Calculated properties

formula; system; functional; remark; quadrupole coupling C_Q of ¹⁷O [MHz]; field-gradient asymmetry η
amorphous mixed oxide of indium, gallium and zinc in the atomic proportions 3:2:1; "O atom (bonded to 1 In, 1 Ga and 1 Zn; 3.94 Å from the defect) at an O vacancy holding one H (charge -1; as H on metal; the missing O was bonded to 1 In, 1 Ga and 1 Zn; nearest metals Zn at 1.9 Å, Ga at 1.9 Å, In at 2.2 Å, Ga at 3.2 Å and In at 3.7 Å)"; DFT-r2SCAN; "such values missed their lab check; a learned potential made the glass; metals trap two of the electrons, and in HSE06 such forms are almost never as stable as charge +1"; 4.76; 0.65